Within HSE06, Sr$_{3}$Ca$_{2}$(PO$_{4}$)$_{3}$F (space group P1) is found to have a computed bandgap energy of 7.26 eV.

Within HSE06, TlHPO3 (space group P21/c) is found to have a computed bandgap energy of 4.49 eV.